Calculations on Si-site C in alpha-quartz silicon dioxide (P3<sub>2</sub>21, No. 154) (charge 0, atom: Si with 4 O at 1.62 to 1.64 Å, 2.9 Å from the defect) with r2SCAN yield a net Bader charge on Si in the ground state of 3.23 e and a Bader charge difference Δq of Si (defective minus pristine crystal) of 0.00 e.
With r²SCAN on r²SCAN+rVV10 geometries, we obtain for a surface Si atom (bonded to 3 Si, and to Cl of the adsorbate; 0.3 Å below the adsorbate-free surface's top heavy atom) beside reacted Si2Cl6 (split into Cl5Si2 (on Si) and Cl (on Si)) on bare Si(100) in the p(2×2) buckled-dimer reconstruction (coverage 0.85 per nm²) (remark: other products may be lower) a Si Bader charge (ground state) of 0.56 e and a Bader charge of Si with the core hole (hole charge included) of -0.51 e.
With r²SCAN on r²SCAN+rVV10 geometries, we obtain for a surface Si atom (bonded to 3 Si and 4 Ti, and to C of the adsorbate; 0.1 Å above the adsorbate-free surface's top heavy atom; one of 2 alike) beside intact adsorbed C2H4 on clean (001)-oriented C54 TiSi<sub>2</sub> surface (coverage 0.64 per nm²) (remark: the thin slab distorts; the surface is metastable, as it has a lower form) a Si Bader charge (ground state) of 0.16 e and a Bader charge of Si with the core hole (hole charge included) of -0.56 e.
With r²SCAN on r²SCAN+rVV10 geometries, we obtain for a surface Si atom (bonded to 3 Co and 3 Si, and to N of the adsorbate; 0.1 Å below the adsorbate-free surface's top heavy atom) beside intact adsorbed MeNH2 on bare CoSi2(111), ending in a Si-Co-Si trilayer (coverage 0.91 per nm²) a Si Bader charge (ground state) of 0.88 e and a Bader charge of Si with the core hole (hole charge included) of 0.01 e.
Calculations on N on the Si site in β-trisilicon tetranitride (P6<sub>3</sub>/m, No. 176) (charge -1) with r2SCAN yield a Bader charge of one Si atom 3.0 Å from the defect center of 3.08 e, a Bader charge of one N atom 3.0 Å from the defect center of -2.30 e, a Bader charge of one Si atom 3.1 Å from the defect center of 3.08 e, a Bader charge of one N atom 3.2 Å from the defect center of -2.32 e, a Bader charge of one Si atom 3.4 Å from the defect center of 3.07 e and a Bader charge of one Si atom 3.5 Å from the defect center of 3.07 e.
Calculations on a Si atom (bonded to O and 3 C) of intact adsorbed SiMe3(OMe) on bare Rh(111) surface (coverage 1.01 per nm²) with r²SCAN on r²SCAN+rVV10 geometries (remark: the hole is probably overscreened in this small cell) yield a Bader charge of Si with the core hole (hole charge included) of 2.19 e and an increase in the adsorbate's Bader electron population with the core hole (an overestimate of the charge transfer) of 0.35.
Calculations on a surface Si atom (bonded to Si and 2 Ge, and to O of the adsorbate; 0.1 Å below the adsorbate-free surface's top heavy atom) beside reacted acetic acid (turned into C2H5O2 (with H from the slab, on Si)) on dimerized (100) surface of Si<sub>0.5</sub>Ge<sub>0.5</sub> with (2×1) periodicity and one hydrogen atom adsorbed on each dimer atom (coverage 0.82 per nm²) with r²SCAN on r²SCAN+rVV10 geometries (remark: one random arrangement of the alloy; other products may be lower) yield a Si Bader charge (ground state) of 1.05 e and a Bader charge of Si with the core hole (hole charge included) of 0.19 e.
With r²SCAN on r²SCAN+rVV10 geometries, we obtain for a Si atom (in H7NSi3; bonded to 2 H and N, and to 2 W of the surface; Si-N 1.83 Å, Si-surface W 2.51 to 2.70 Å) of reacted trisilylamine (split into H8NSi3 (on W) and H (on W)) on bare W(110) (coverage 0.88 per nm²) (remark: other products may be lower) a Si Bader charge (ground state) of 1.68 e, a Bader charge of Si with the core hole (hole charge included) of 0.89 e and an increase in the adsorbate's Bader electron population with the core hole (an overestimate of the charge transfer) of 1.07.
With r2SCAN, we obtain for the N interstitial next to the O interstitial in 4H-carborundum (P6<sub>3</sub>mc, No. 186) (4H polytype, charge +1, on the C site with 4 Si at 1.89 Å) a Bader charge of one Si atom 3.1 Å from the defect center of 2.77 e, a Bader charge of one C atom 3.1 Å from the defect center of -2.71 e, a Bader charge of one C atom 3.2 Å from the defect center of -2.71 e, a Bader charge of one Si atom 3.2 Å from the defect center of 2.72 e, a Bader charge of one C atom 3.3 Å from the defect center of -2.73 e and an average net Bader charge of 2 carbon atoms at a distance of 3.4 Å from the defect centre of -2.75 e.
Calculations on substitutional Si on the Ga site at the (111) extrinsic stacking fault in cubic gallium(III) arsenide (F-43m, No. 216) (charge +1) with r²SCAN (VASP) yield a Bader charge of Si at the site nearest the fault plane of 1.1 e, a minimum Si–As separation for the site nearest the fault plane of 2.394 angstrom, an off-center displacement of Si at the site closest to the fault plane of 0.01 angstrom, a Bader charge of Si far from the fault of 1.1 e, a minimum Si–As distance far from the fault plane of 2.397 angstrom and an off-center displacement of Si far from the fault of 0.01 angstrom.
Calculations on a Si atom (bonded to 3 Cl and Si) of intact adsorbed Si2Cl6 on amorphous Al<sub>2</sub>O<sub>3</sub> surface with OH at an areal density of 7.2 nm⁻² (coverage 0.90 per nm²) with r²SCAN on r²SCAN+rVV10 geometries (remark: one small patch, and a learned potential made the glass; the surface is metastable, as it has a lower form; a bond of the surface opens) yield a Si Bader charge (ground state) of 2.04 e, a Bader charge of Si with the core hole (hole charge included) of 1.38 e and an increase in the adsorbate's Bader electron population with the core hole (an overestimate of the charge transfer) of 0.09.
With r²SCAN on r²SCAN+rVV10 geometries, we obtain for a Si atom (in C3H9Si; bonded to 3 C, and to O of the surface) of the adsorbed product of the step O-H* + SiMe3(NMe2) → O-SiMe3* + HNMe2 on hydroxylated bixbyite Y<sub>2</sub>O<sub>3</sub>(111) surface with 3.1 bridging OH groups per nm² (coverage 0.52 per nm²) (remark: the product may have lower forms) a Si Bader charge (ground state) of 2.91 e, a Bader charge of Si with the core hole (hole charge included) of 2.25 e and an increase in the adsorbate's Bader electron population with the core hole (an overestimate of the charge transfer) of 0.27.
With r²SCAN on r²SCAN+rVV10 geometries, we obtain for a Si atom (bonded to H and 3 C) of intact adsorbed SiHMe3 on bare TiN(100) (coverage 0.86 per nm²) (remark: the hole is probably overscreened in this small cell) a Bader charge of Si with the core hole (hole charge included) of 1.75 e and an increase in the adsorbate's Bader electron population with the core hole (an overestimate of the charge transfer) of 0.52.
Calculations on a Si atom (in SiH2; bonded to 2 H, and to 2 O of the surface) of reacted SiH2I2 (split into SiH2 (on O), I (on Zn) and I (on In)) on amorphous InGaZnO<sub>4</sub> surface with OH at an areal density of 6.9 nm⁻² (coverage 0.86 per nm²) with r²SCAN on r²SCAN+rVV10 geometries (remark: one small patch, and a learned potential made the glass; the surface is metastable, as it has a lower form; other products may be lower) yield a Si Bader charge (ground state) of 2.92 e, a Bader charge of Si with the core hole (hole charge included) of 2.54 e and an increase in the adsorbate's Bader electron population with the core hole (an overestimate of the charge transfer) of 0.39.
With r²SCAN on r²SCAN+rVV10 geometries, we obtain for a surface Si atom (bonded to 4 Ni and Si, and to B of the adsorbate; 0.1 Å above the adsorbate-free surface's top heavy atom) beside reacted BCl3 (split into BCl2 (on Ni and Si) and Cl (on Si)) on bare NiSi(010), in the setting Pnma, whose b is the shortest axis (coverage 0.89 per nm²) (remark: the thin slab distorts; the surface is metastable, as it has a lower form; other products may be lower) a Si Bader charge (ground state) of 0.54 e and a Bader charge of Si with the core hole (hole charge included) of -0.44 e.
Calculations on a Si atom (in C4H12NSi; bonded to 2 H and N, and to O of the surface) of reacted SiH2(NHtBu)2 (split into C4H12NSi (on Hf and O) and C4H10N (on Hf)) on bare, unpassivated (-111) surface of the monoclinic polymorph of HfO<sub>2</sub> (coverage 0.76 per nm²) with r²SCAN on r²SCAN+rVV10 geometries (remark: other products may be lower) yield a Si Bader charge (ground state) of 2.88 e, a Bader charge of Si with the core hole (hole charge included) of 2.47 e and an increase in the adsorbate's Bader electron population with the core hole (an overestimate of the charge transfer) of 0.30.
With r²SCAN on r²SCAN+rVV10 geometries, we obtain for a Si atom (bonded to O and 3 C) of intact adsorbed SiMe3(OMe) on Mo(110)-(2×1) with 0.5 ML of O in threefold hollow sites (coverage 0.89 per nm²) (remark: at best metastable, as a reacted form is lower) a Si Bader charge (ground state) of 2.87 e.
With r2SCAN, we obtain for B on Si's site next to a vacancy of O in Si2N2O (Cmc21) (charge -1) (remark: the vacancy's electrons may be shared out unevenly) a Bader charge of one Si atom 3.4 Å from the defect center of 3.12 e, an average net Bader charge of 3 nitrogen atoms at a distance of 3.4 Å from the defect centre of -2.30 e, a Bader charge of one N atom 3.8 Å from the defect center of -2.30 e, a Bader charge of one Si atom 3.9 Å from the defect center of 3.12 e, a Bader charge of one Si atom 4.0 Å from the defect center of 3.12 e and a Bader charge of one Si atom 4.7 Å from the defect center of 3.12 e.
With r²SCAN (VASP), we obtain for silicon replacing aluminum at the intrinsic stacking fault on the (111) plane in cubic aluminium nitride (F-43m, No. 216) (charge +1) a Bader charge of Si at the site nearest the fault plane of 3.0 e, a minimum Si–N separation for the site nearest the fault plane of 1.769 angstrom, an off-center displacement of Si at the site closest to the fault plane of 0.00 angstrom, a Bader charge of Si far from the fault of 3.0 e, a minimum Si–N distance far from the fault plane of 1.779 angstrom and an off-center displacement of Si far from the fault of 0.00 angstrom.
Calculations on a Si atom (in C3H7Cl2Si; bonded to C and 2 Cl, and to 2 O of the surface) of reacted Si(nPr)Cl3 (split into C3H7Cl2Si (on O and Zr) and Cl (on Zr)) on hydroxylated monoclinic ZrO2(-111), with 4.5 bridging OH per nm² (coverage 0.75 per nm²) with r²SCAN on r²SCAN+rVV10 geometries (remark: other products may be lower) yield a Si Bader charge (ground state) of 2.94 e, a Bader charge of Si with the core hole (hole charge included) of 2.36 e and an increase in the adsorbate's Bader electron population with the core hole (an overestimate of the charge transfer) of 0.42.
Calculations on a Si atom (bonded to 4 C) of intact adsorbed SiMe4 on clean RuAl(110) slab (coverage 1.00 per nm²) with r²SCAN on r²SCAN+rVV10 geometries yield a Si Bader charge (ground state) of 2.79 e.